Calculated properties

When a C atom (bonded to 3 H and N; one of 6 alike) of intact adsorbed HfCp(NMe2)3 on clean Rh(111) (coverage 1.01 per nm²) is calculated with r²SCAN ΔSCF on r²SCAN+rVV10 geometries (remark: its lab check passed, but had no case like this), the core-level C 1s binding energy (from the Fermi level, calibrated to one measured line) is 285.47 eV.
We ran HSE06-D3//r²SCAN+rVV10 on H2Se adsorbed on bare Si(100), with buckled dimers (p(2×2)) (coverage 0.85 per nm², reacted: split into SeH (on Si) and H (on Si), 1 Se-H bond opened) (remark: the same calculation in r2SCAN+rVV10 missed its lab check) and found that its reactive adsorption energy from the gas (negative if exothermic) is -2.49 eV.
We ran harmonic transition-state theory on optB88-vdW//rev-vdW-DF2 on the reaction Ru(PhEt)(chd)* → Ru(cyclo[C(CHCH3)CHCHCHCHCH])(chd)* + H* on Ru(0001) precovered with 3.8 NH per nm² (1.59 nm² cell, PhEt: ethylbenzene, chd: 1,3-cyclohexadiene) (remark: the same calculation in rev-vdW-DF2 missed its lab check on clean surfaces' barriers; any barrier to entering the layer is left out; may be too fast, as any rise to the separated fragments isn't counted) and found that its log10 of the reaction probability per collision from the gas (300 °C, if the layer doesn't block it) is 0.0.
When P21/c ZrO2 with 9.38% of the cations replaced by Be, charge-balanced by O vacancies at 4.69% site concentration (stress-free, one quasi-random Zr29Be3O61 cell) is calculated with DFT-PBEsol (remark: not checked against measurements), the mean optical permittivity is 5.00.
When a Zn atom (bonded to 4 O; 3.66 Å from the defect) at an O vacancy (charge +2; the missing O was bonded to 2 In, 1 Ga and 1 Zn; nearest metals Ga at 2.1 Å, Zn at 2.4 Å, In at 2.4 Å, In at 2.6 Å and Ga at 3.2 Å) in amorphous 2:1:2 indium-gallium-zinc oxide is calculated with HSE06 on r²SCAN geometries (remark: such values missed their lab check; a learned potential made the glass), the quadrupole coupling C_Q of ⁶⁷Zn is -27.6 MHz.
We ran rev-vdW-DF2 on the band of the O-H stretch of weakly hydrogen-bonded OH bonded to Si (2 modes per cell) at the reacting site before the step O-H* + Mo(NtBu)2(NMe2)2 → O-Mo(NtBu)2(NMe2)* + HNMe2 on (101) surface of α-cristobalite SiO2 with 4.9 Q³ silanols/nm² (1.6 nm² cell) (remark: not checked against measurements) and found that its infrared intensity (per cell, field normal to the surface) is 33 km/mol.
When the reaction CH3C* → CH3* + C* on Ni/Si-terminated NiSi(111) is calculated with rev-vdW-DF2 (remark: not checked against measurements; the surface itself rearranges), the reaction energy (each species adsorbed separately) is -0.04 eV.
We ran optB88-vdW//rev-vdW-DF2 on CH3CH2CH3 on Si-terminated RhSi(011) in the MnP structure, indexed with b < a < c (remark: the same calculation in rev-vdW-DF2 missed its lab check on binding energies) and found that its harmonic free energy of adsorption at 10 Pa (200 °C) is 0.62 eV, its harmonic free energy of adsorption at 10 Pa (300 °C) is 0.83 eV and its harmonic free energy of adsorption at 10 Pa (400 °C) is 1.04 eV.
We ran rev-vdW-DF2//r²SCAN+rVV10 on the etch step (*Si)2(*SiF)GeF + HF(g) → (*Si)(*SiF)GeF2 + *SiH (HF breaking the Ge-Si back bond) on F-terminated Si0.5Ge0.5(100)-(2×1) surface with one F per dimer atom (at a site where one Ge atom starts bonded to F at 1.74, Si at 2.40, Si at 2.41, Si at 2.46 Å, 1.22 nm² cell) (remark: not checked against measurements; one random arrangement of the alloy) and found that its adsorption energy before reaction (negative if bound) is -0.49 eV and its reaction energy (from the separated reactants to the product) is 0.07 eV.
When TiN(001)/m-HfO2(010)/TiN(001) stack with 3.7 excess O nm⁻² and an interstitial O (1.7 Å from the electrode's outer plane at interface 1, 9.4×10¹³ per cm²) is calculated with DFT-PBEsol (remark: one site in one model; not checked against measurements), the formation energy at the electrode's Fermi level (against O2 molecules) is -2.05 eV.
We ran r²SCAN+rVV10//PBE0-D3(BJ) on the gas-phase reaction cyclo[CH(SiH3)CHCHCHCH] → cyclo[C(SiH3)CHCHCHCH] + H (remark: not checked against measurements) and found that its reaction enthalpy at 298 K is 334.8 kJ/mol.
We ran DFT (r2SCAN) on Mo_Ti at the unstable stacking fault along the 1/2[1-10] slip path on (110) in cubic titanium nitride (TiN) in Fm-3m, no. 225 and found that its Bader charge of Mo (on the site nearest the fault plane) is 1.26 e, its distance from Mo to its nearest atom (on the site nearest the fault plane) is 2.039 Å, its Bader charge of Mo (far from the fault) is 1.46 e, its distance from Mo to its nearest atom (far from the fault) is 2.169 Å and its relaxation volume (far from the fault) is 1.0 Å³.
We ran DFT (r2SCAN) on an O atom (bonded to 3 In and 1 Zn; 3.28 Å from the defect) at interstitial H (charge +1; as a hydroxyl; nearest metals Ga at 2.5 Å, Zn at 2.6 Å, In at 2.7 Å, In at 2.9 Å and In at 3.1 Å) in amorphous In-Ga-Zn oxide (In:Ga:Zn = 3:1:1) (remark: not checked against measurements; a learned potential made the glass; without the cell's charged background, about 0.2 eV higher per unit of positive charge; with the core hole its sign may differ) and found that its initial-state O 1s binding-energy shift (relative to its element's mean in the defect-free film) is 0.04 eV and its initial-state O 1s binding-energy shift (relative to the same atom without the defect) is 0.07 eV.
When the isolated neutral Co–Au diatomic system (lowest electronic state found, head-on collision, by centre-of-mass energy) is calculated with scalar-relativistic Hartree-Fock (remark: not checked against measurements), the distance of closest approach (at 1000 eV) is 0.655 Å and the distance of closest approach (at 3000 eV) is 0.4785 Å.
We ran r²SCAN + harmonic transition-state theory on near-interface regular oxygen atom, a-HfO2 on a-InGaZnO4 (0.8 Å into the amorphous HfO2 from interface 1, total charge +1, reaction: O-H → H on another O, sought towards the channel's middle) (remark: one path at one site in one model; the products have a lower arrangement; only H's modes are counted; no tunnelling; not checked against measurements) and found that its kinetic isotope effect on the reverse rate, hydrogen over deuterium (at 125 °C) is 3.7 and its kinetic isotope effect on the reverse rate, hydrogen over deuterium (at 400 °C) is 2.3.
When a surface Mg atom (bonded to 5 O, and to N of the adsorbate; 0.1 Å above the adsorbate-free surface's top heavy atom; one of 2 alike) beside intact adsorbed N2H4 on bare MgO(100) (coverage 0.71 per nm²) is calculated with r²SCAN ΔSCF on r²SCAN+rVV10 geometries (remark: its calibration, in a metal, may not carry over), the core-level Mg 2p3/2 binding energy (from the vacuum level of the adsorbate-free surface, calibrated to one measured line) is 53.76 eV.
When the gas-phase dissociation AlMe2(NMe2) → AlMe2 + NMe2 is calculated with r²SCAN-D4//ωB97X-D3(BJ) (remark: not checked against measurements), the bond dissociation energy at 0 K is 3.78 eV.
When nitrogen substituting for oxygen together with added fluorine near the amorphous Al2O3/amorphous InGaZnO4 interface (6.5 Å into the amorphous InGaZnO4 from interface 1) is calculated with hybrid DFT (HSE06) (remark: one site in one model; not checked against measurements), the binding energy (positive if bound) relative to a free F atom (charge -1 before and after) is 2.52 eV and the binding energy (positive if bound) relative to a free F atom (Fermi level at the CBM of amorphous InGaZnO4) is 3.30 eV.
We ran harmonic transition-state theory on RPBE//rev-vdW-DF2 on decomposition of adsorbed Co(CH2CHCH)(CO)3 to adsorbed Co(CO)3 and adsorbed CH2CHCH on Co/Si-terminated CoSi(100) (remark: no saddle, as the path falls straight to the products) and found that its log10 of the backward rate constant in s⁻¹ (300 °C, per site at unit coverages) is 2.4.
When substitutional B on the Al site at the (111) intrinsic stacking fault in cubic aluminum antimonide (AlSb) in F-43m, no. 216 (charge 0) is calculated with r²SCAN (VASP), the relaxation volume (far from the fault) is -25.9 Å³.
We ran CCSD(T)//ωB97X-D3(BJ) on the gas-phase dissociative electron attachment e⁻ + Al(OMe)2 → Al(OMe) + OCH3⁻ (remark: not checked against measurements) and found that its thermochemical threshold energy at 0 K is 1.19 eV.
When orthorhombic Pca2_1 HfO2 with Al and Si on 6.25% and 3.12% of the cation sites and compensating V_O on 1.56% of the O sites (stress-free, one quasi-random Hf29Al2SiO63 cell) is calculated with DFT (r2SCAN) (remark: not checked against measurements; uncertain, as one strain is very soft), the Hill bulk modulus is 186 GPa and the Hill shear modulus is 67 GPa.
When Si-N bond scission by aqueous HF in Si(NH2)2F-NHSiH3 (a model cluster for Si3N4) (4 further explicit waters, etchant at 1 mol/L, associative path) is calculated with LC-ωPBE-D3(BJ)/SMD//B3LYP-D4 (remark: this method missed its lab check; probably overstates the barrier, as another protonated group would leave first; ωB97M-V's Si-N barriers are far below those from measured etch rates), the Gibbs energy barrier at 25 °C (largest rise from the reactants or any minimum reached first) is 57.0 kJ/mol and the log10 of the Eyring rate per bond in s⁻¹ (25 °C, 1 mol/L of etchant) is 2.8.
We ran r²SCAN+rVV10 on an unsupported 5-cation-layer HfO2 (111) slab cleaved from the monoclinic P21/c phase (with 1 H2O taken up on each face per 49 Å² cell) (remark: not checked against measurements) and found that its spacing between cation layers 1 and 2 (counted from the surface, mean of both faces) is 2.816 Å and its spacing between cation layers 2 and 3 (counted from the surface, mean of both faces) is 2.818 Å.